DFT results

Os2LaSi2 (space group I4/mmm), on the lattice of TbOs2Si2; MACE-MPA-0 (machine-learned potential); highest zone-centre vibration of the computed cell 373.9 cm⁻¹
VHfO4 (space group I41md); OFR2 (remark: doubtful: it includes the strain energy of another functional's geometry); energy of formation -3.02 eV per atom
Ta4C3Si (space group Pmm2); MS-PBEl; energy of formation -0.01 eV per atom
Al3Cu3NbMo (space group P4mm); DFT (PBEsol); bulk modulus 152 GPa
TaAlCa2O6 (space group Fm-3m), on the lattice of Sr2AlTaO6; SevenNet-0+D3(BJ) (machine-learned potential) (remark: without LO-TO splitting); top optical phonon 878 cm⁻¹
W2Pb3N6 (space group I4/mmm), on the lattice of Ca3W2N6; OFR2; density of states within about 0.4 eV of the Fermi level 0.134 states/eV per atom
mercurous fluoride (HgF) (space group I4/mmm); rVV10; lowest optical phonon at the zone centre (negative if imaginary) 43.03 cm⁻¹
MgK2H3F (space group Immm), at 1.5 GPa; r²SCAN+D4; volume 14.6 Å³ per atom
ordered Mg0.5Zn0.5Ag (space group Fm-3m); DFT-LDA; elastic constant C44 64.99 GPa; Poisson's ratio (Hill average) 0.370
Cd3Mn3Se4Te2 (space group P3m1); MACE-MPA-0 (machine-learned potential) (remark: not the ground state); bulk modulus 40 GPa
Sn2Ir3Ti3Li3Si (space group Imm2); PET-OMat-S (machine-learned potential); volume 15.0 Å³ per atom
Sc5C (space group R-3m); PET-OMAD-S (machine-learned potential); elastic constant C44 20.74 GPa; Poisson's ratio (Hill average) 0.271; longitudinal speed of sound in a polycrystal 5.587 km/s; transverse speed of sound in a polycrystal 3.130 km/s; elastic Debye temperature 378.3 K
Bi3LuO4Br4 (space group I4mm); SevenNet-l3i5+D3(BJ) (machine-learned potential); volume 20.4 Å³ per atom
cubic perovskite MoBaO3; PBEsol+DMFT; largest lasting moment of a d shell in the paramagnet 0.573 μB; largest instantaneous moment of a d shell 1.802 μB; mass enhancement of the quasiparticles 1.592
HfNb3CN3 (space group P4mm); r²SCAN+SOC; energy of formation -1.20 eV per atom
AlGa3P3N (space group Pmm2); HSE06 hybrid DFT; calculated band gap 0.61 eV
SnLa3O (space group Pm-3m); PET-OMAD-S (machine-learned potential); longitudinal speed of sound in a polycrystal 3.734 km/s; transverse speed of sound in a polycrystal 1.853 km/s; elastic Debye temperature 211.1 K
Zn7CdSe2Te6 (space group Pmm2), -1.6% biaxial strain in the (010) plane; DFT (PBEsol) (remark: without LO-TO splitting); top optical phonon 208 cm⁻¹
ZrTeS4 (space group P2/m); optB88-vdW; lowest optical phonon at the zone centre (negative if imaginary) 49.25 cm⁻¹
CaCu2InS4 (space group I-42m); vdW-DF-cx; calculated band gap 0.00 eV
Zn4CdMgSe2Te4 (space group C222); DFT (PBEsol); longitudinal speed of sound in a polycrystal 3.759 km/s; transverse speed of sound in a polycrystal 1.905 km/s; elastic Debye temperature 210.0 K
CsAsS2 (space group R-3m); HSE06 hybrid DFT; calculated band gap 1.40 eV
Al2InSc4N7 (space group R3m); DFT (PBEsol); hole mass (harmonic mean over directions) 0.622 m_e; shear modulus (Hill average) 136.7 GPa; Young's modulus (Hill average) 339.2 GPa; elastic constant C11 425.5 GPa; elastic constant C12 130.9 GPa
Ag2BaGeSSe3 (space group P1), -1% uniaxial strain along [100]; DFT (PBEsol) (remark: without LO-TO splitting); top optical phonon 365 cm⁻¹